When an O atom (bonded to 2 In and 2 Zn; 2.92 Å from the defect) at an O vacancy (charge +2; the missing O was bonded to 1 In, 2 Ga and 1 Zn; nearest metals In at 2.0 Å, Ga at 2.3 Å, Zn at 2.4 Å, Ga at 2.4 Å and In at 2.7 Å) in In-Ga-Zn oxide (amorphous, 1:3:2 metal atomic ratio) is calculated with HSE06 on r²SCAN geometries (remark: such values missed their lab check; a learned potential made the glass; includes a lasting rearrangement of the glass), the oxygen-17 quadrupolar coupling C_Q is -1.91 MHz.
When a near-interface N dangling bond back-bonded to three Ga for Si$_3$N$_4$ on polar Al$_{0.25}$Ga$_{0.75}$N faces (0.9 Å into the Al0.25Ga0.75N from interface 2, the N face, (000-1), of Al0.25Ga0.75N against Si3N4, total charge 0, reaction: N• + H2 → N-H + H) is calculated with HSE06 (remark: one path at one site in one model; not checked against measurements), the energy of the separated products relative to the separated reactants is -0.20 eV.
When hydrolytic Si–N scission by the acid H3O⁺(aq) in a Si(NH2)3-NH2 cluster representing silicon nitride (4 additional explicit H₂O, etchant at 1 mol L⁻¹, associative reaction path) is calculated with ωB97M-V/SMD//B3LYP-D4 (remark: this method missed its lab check; ωB97M-V's Si-N barriers are far below those from measured etch rates), the Gibbs free energy barrier at 25 °C (largest rise from the reactants or any preceding minimum) is 37.9 kJ mol⁻¹ and the log10 of the per-bond transition state theory rate in s⁻¹ at 25 °C in 1 M etchant is 6.2.
When (La, Sc) co-substituted perovskite BaTiO3 (4 La on Ba sites and 4 Sc on Ti sites per 8 formula units) (single SQS, fully relaxed, space group Cc, pseudocubic a ≤ b ≤ c) is calculated with GGA-PBEsol (remark: not checked against measurements), the unit cell parameter a is 3.999 Å, the length of lattice vector b is 3.999 Å, the c-axis length is 4.023 Å, the V per formula unit is 64.33 Å³, the average cation–anion–cation bond angle between linked octahedra is 162.1 degrees and the maximum lattice angle deviation from 90° is 0.3 degrees.
When SiC (P63mc) (6H polytype, in tension along [10-10], other stresses relaxed) is calculated with r²SCAN, the volume change at 15% tensile strain is 12.2 %, the volume change at 17.5% tensile strain is 14.6 %, the volume change at 18.8% tensile strain is 15.9 % and the volume change at 20% tensile strain is 17.2 %.
When Cl on O's site next to Mg on Zr's site in monoclinic ZrO2 (P21/c) (charge -2, spin 1/2, on the O site with 3 Zr at a mean 2.09 Å, about C1 symmetry, nucleus: Mg with 5 O at 1.97 to 2.25 Å and 1 Cl at 2.35 Å, part of the defect, 4.63 Å from the atom with the most spin) is calculated with HSE06 (remark: the isotropic part lacks core polarization), the magnesium-25 hyperfine interaction along the principal axis of weakest coupling is -0.02 MHz, the magnesium-25 hyperfine interaction along the principal axis of second-strongest coupling is 0.05 MHz and the largest-magnitude ²⁵Mg A-tensor eigenvalue is 0.08 MHz.
We ran rev-vdW-DF2 on subsurface interstitial H under the Mo(111) surface (1.9 H atoms/nm², most stable site up to 2.15 Å deep) (remark: this method missed its lab check on pure metals) and found that its ΔE_abs for ½ H2(g) → H(abs) (exothermic negative) is 0.50 eV and its E_rel with respect to H_ads is 1.09 eV.
When an O atom (bonded to 2 Ga and 1 Zn at 1.81 to 1.95 Å) in amorphous GaZnO_x (Ga/Zn = 1/1) (defect-free quenched configuration #5) is calculated with LAK on r²SCAN geometries (remark: such values missed their lab check; a learned potential made the glass), the oxygen-17 quadrupolar coupling C_Q is 4.54 MHz.
We ran r²SCAN on HSE06 geometries on Hf on Si's site next to S on O's site in alpha-quartz SiO2 (P3221) (charge -1, spin 1/2, about C1 symmetry, nucleus: Hf with 3 O at 1.94 to 1.97 Å and 1 S at 2.42 Å, part of the defect and with the most spin) (remark: this charge is never the stable one) and found that its atomic spin population (Voronoi partitioning) is 0.405 electrons.
We ran HSE06 ΔSCF on r²SCAN geometries on an O atom (neighbours Ga at 1.85 Å (which has 4 O), Zn at 2.06 Å (4 O), Zn at 2.13 Å (4 O), In at 2.17 Å (6 O); 2.68 Å from the defect) at an O vacancy with one H 2.2 Å away (charge -1; as H on metal; the missing O was bonded to 1 Ga and 2 Zn; the metals nearest to the vacant site are In at 1.6 Å, In at 1.8 Å, Ga at 2.5 Å, Zn at 2.6 Å and Zn at 3.2 Å) in amorphous In-Ga-Zn oxide (In:Ga:Zn = 2:1:3) (remark: not checked against measurements; a learned potential made the glass; the structure isn't a minimum in HSE06; metals trap two of the electrons, and in HSE06 such forms are almost never as stable as charge +1; includes a lasting rearrangement of the glass; without the cell's charged background, about 0.2 eV higher per unit of positive charge) and found that its oxygen 1s core-level binding energy minus its mean value in the film without defects is 0.38 eV.
We ran r²SCAN on the Mn-O pair (Mn on Ru's site and interstitial O) in Ru (P63/mmc) (96-site supercell) (remark: not checked against measurements; the functionals find different magnetic states) and found that its E_b of the most stable configuration found (E_b > 0 for attraction) is 0.908 eV.
When a surface Zn atom (bonded to 3 O; 1.5 Å below the adsorbate-free surface's top heavy atom) beside intact adsorbed Si2H6 on hydroxylated wurtzite ZnO(0001), with 5.6 bridging OH per nm² (coverage 0.92 per nm²) is calculated with HSE06 ΔSCF on r²SCAN+rVV10 geometries (remark: its lab check passed, but had no case like this; the slab has an unscreened polarization field; the slab's own field lowers the top's lines by roughly 0.2 eV against the substrate's; at best metastable, as a reacted form is lower; a bond of the surface opens), the ΔE_B(Zn 2p3/2) relative to the substrate line is 0.53 eV.